First-principles data

- film of NaF(100) on MgO(100): r²SCAN+rVV10 with HSE06 band edges valence-band edge of the film above that of the substrate -2.95 eV, conduction-band edge of the film above that of the substrate -0.807 eV
- film of LaOBr(001) on Sr3Sn2O7(100): r²SCAN+rVV10 with HSE06 band edges valence-band edge of the film above that of the substrate -2.11 eV, conduction-band edge of the film above that of the substrate -1.22 eV
- film of RbCl(110) on Sc2Te3(001): r²SCAN+rVV10 with HSE06 band edges valence-band edge of the film above that of the substrate -4.18 eV, conduction-band edge of the film above that of the substrate 1.79 eV
- film of MgCl2(0001) on ZnO(10-10): r²SCAN+rVV10 with HSE06 band edges valence-band edge of the film above that of the substrate -2.12 eV, conduction-band edge of the film above that of the substrate 2.36 eV
- Pmc21 AlInN2(010) [wurtzite (10-10)] on Pna21 ZnGeN2(120), fit 3: r²SCAN+rVV10 with HSE06 band edges valence-band edge of the film above that of the substrate 0.141 eV, conduction-band edge of the film above that of the substrate -0.608 eV
- film of GaS(0001) on rhombohedral MoS2(0001): r²SCAN+rVV10 with HSE06 band edges valence-band edge of the film above that of the substrate -0.426 eV, conduction-band edge of the film above that of the substrate 0.441 eV
- film of KI(100) on MgTe2(100): r²SCAN+rVV10 with HSE06 band edges valence-band edge of the film above that of the substrate -1.26 eV, conduction-band edge of the film above that of the substrate 1.71 eV
- film of monoclinic Al2O3(100) on SrSnO3(010): r²SCAN+rVV10 with HSE06 band edges valence-band edge of the film above that of the substrate -0.172 eV, conduction-band edge of the film above that of the substrate 2.89 eV
- Pnma SrSnO3(001) on P42/mnm SnO2(100): r²SCAN+rVV10 with HSE06 band edges valence-band edge of the film above that of the substrate -0.335 eV, conduction-band edge of the film above that of the substrate 0.386 eV
- film of BaTe(100) on MgTe2(100): r²SCAN+rVV10 with HSE06 band edges valence-band edge of the film above that of the substrate -0.133 eV, conduction-band edge of the film above that of the substrate 0.169 eV
- film of MgI2(0001) on Rb2PtS2(001), lattice match 3: r²SCAN+rVV10 with HSE06 band edges valence-band edge of the film above that of the substrate -3.45 eV, conduction-band edge of the film above that of the substrate -1.72 eV
- film of SnTe(100) on Ba2ZnSb2(010): r²SCAN+rVV10 with HSE06 band edges valence-band edge of the film above that of the substrate 0.364 eV, conduction-band edge of the film above that of the substrate 0.00396 eV
- film of cubic CdSe(110) on Te(10-10): r²SCAN+rVV10 with HSE06 band edges valence-band edge of the film above that of the substrate -0.853 eV, conduction-band edge of the film above that of the substrate 0.125 eV
- film of BaSnO3(100) on MgSb2O6(100): r²SCAN+rVV10 with HSE06 band edges valence-band edge of the film above that of the substrate 0.440 eV, conduction-band edge of the film above that of the substrate -0.248 eV
- film of rhombohedral Al2O3(0001) on InSb(111)A: r²SCAN+rVV10 with HSE06 band edges valence-band edge of the film above that of the substrate -2.55 eV, conduction-band edge of the film above that of the substrate 5.56 eV
- film of ScN(100) on CaSc2O4(001): r²SCAN+rVV10 with HSE06 band edges valence-band edge of the film above that of the substrate 1.64 eV, conduction-band edge of the film above that of the substrate -2.63 eV
- Fm-3m HgF2(111) on R-3c Al2O3(0001): r²SCAN+rVV10 with HSE06 band edges valence-band edge of the film above that of the substrate -0.402 eV, conduction-band edge of the film above that of the substrate -6.11 eV
- Pm-3m SrTiO3(110) on F-43m GaAs(110): r²SCAN+rVV10 with HSE06 band edges valence-band edge of the film above that of the substrate -3.25 eV, conduction-band edge of the film above that of the substrate -1.22 eV [measured: the interface of GaAs with SrTiO3: valence band offset 2.5 eV (GaAs's edge is the higher, film, oxide grown by MBE, XPS), conduction band offset 0.6 eV (GaAs's edge is the higher, film, (001) face, 298 K, type-II; from measured valence offset and band gaps; p-GaAs, XPS)]
- film of ZnSe(110) on SiS2(010), lattice match 4: r²SCAN+rVV10 with HSE06 band edges valence-band edge of the film above that of the substrate 0.993 eV, conduction-band edge of the film above that of the substrate -0.542 eV
- film of K2SiF6(111) on CdF2(111): r²SCAN+rVV10 with HSE06 band edges valence-band edge of the film above that of the substrate -1.10 eV, conduction-band edge of the film above that of the substrate 3.88 eV
- film of CaI2(0001) on Si(111): r²SCAN+rVV10 with HSE06 band edges valence-band edge of the film above that of the substrate -1.82 eV, conduction-band edge of the film above that of the substrate 1.34 eV
- film of AgCoO2(0001) on WS2(0001): r²SCAN+rVV10 with HSE06 band edges valence-band edge of the film above that of the substrate -0.270 eV, conduction-band edge of the film above that of the substrate 1.02 eV
- Fm-3m NaCl(100) on C2/m As2Te3(001), fit 2: r²SCAN+rVV10 with HSE06 band edges valence-band edge of the film above that of the substrate -2.80 eV, conduction-band edge of the film above that of the substrate 3.22 eV
- film of ε-GaSe(0001) on Si(111), lattice match 2: r²SCAN+rVV10 with HSE06 band edges valence-band edge of the film above that of the substrate -0.504 eV, conduction-band edge of the film above that of the substrate 0.161 eV [measured: the interface of Si with GaSe: valence band offset 0.74 eV (in size), conduction band offset 0.2 eV (GaSe's edge is the higher, amorphous Si on cleaved GaSe, photoemission)]
- film of SrBr2(110) on MgB7(011): r²SCAN+rVV10 with HSE06 band edges valence-band edge of the film above that of the substrate -1.82 eV, conduction-band edge of the film above that of the substrate 1.53 eV
- film of SnO(001) on Ba3SiO5(110): r²SCAN+rVV10 with HSE06 band edges valence-band edge of the film above that of the substrate 2.03 eV, conduction-band edge of the film above that of the substrate -2.67 eV
- film of Ba4Sb2O(001) on Si(110), lattice match 3: r²SCAN+rVV10 with HSE06 band edges valence-band edge of the film above that of the substrate -0.0421 eV, conduction-band edge of the film above that of the substrate -0.202 eV
- film of SnSe(100) [Pnma] on Ag2BaSnSe4(010): r²SCAN+rVV10 with HSE06 band edges valence-band edge of the film above that of the substrate 0.203 eV, conduction-band edge of the film above that of the substrate 0.313 eV
- P63/mmc BN(0001) on F-43m GaN(110): r²SCAN+rVV10 with HSE06 band edges valence-band edge of the film above that of the substrate -0.0668 eV, conduction-band edge of the film above that of the substrate 2.45 eV
- film of PbSe(100) on BeS(100): r²SCAN+rVV10 with HSE06 band edges valence-band edge of the film above that of the substrate 1.57 eV, conduction-band edge of the film above that of the substrate -2.20 eV
- film of SrTiO3(110) on rhombohedral LaAlO3(10-14): r²SCAN+rVV10 with HSE06 band edges valence-band edge of the film above that of the substrate 0.0499 eV, conduction-band edge of the film above that of the substrate -1.86 eV [measured: the interface of SrTiO3 with LaAlO3: valence band offset 0.15 eV (LaAlO3's edge is the higher)]
- film of InN(10-10) on NaErS2(0001): r²SCAN+rVV10 with HSE06 band edges (remark: 4f levels left out) valence-band edge of the film above that of the substrate 0.0699 eV, conduction-band edge of the film above that of the substrate -2.38 eV